compound & symmetry & case & method & remark & conduction-band effective mass [m_e] \\
\hline
Sc5Al3N8 & Pm & - & vdW-DF-C09 & doubtful & 0.30 \\
AlGaAsP & Pmm2, No. 25 & +2.4% equibiaxial strain in (010) & BLYP & doubtful & 0.13 \\
ScAl2BN4 & Cm, No. 8 & - & PBE+D3(BJ) & doubtful & 1.23 \\
YGaAl2N4 & Pm, No. 6 & at the lattice parameters of InGaAl2N4 & r2SCAN meta-GGA & - & 0.30 \\
calcite-type ScBO3 & - & +2% equibiaxial strain in (11-20) & DFT (PBE) & - & 1.61 \\
α-BaSnP2O8 & - & +2.4% axial strain in the [001] direction & DFT (PBEsol) & - & 0.65 \\
YBiAlN3 & Imm2, No. 44 & under an applied pressure of 4 GPa & DFT (PBEsol) & - & 1.48 \\
MgZnO2 & P3m1, No. 156 & +2% equibiaxial strain in (10-10), other strain components zero & GLLB-SC & - & 0.32 \\
W3MoS7Te & - & sheet, -1.2% biaxial strain in its plane & PW91 & - & 0.47 \\
CdSiCS & P3m1, No. 156 & - & RPBE & - & 0.17 \\
Pb2ZrSnO6 & P4mm & -0.75% biaxial strain in the (100) plane & DFT (PBEsol) & - & 0.35 \\
Zn2SeTe & P3m1, No. 156 & - & DFT (PBEsol) & - & 0.09 \\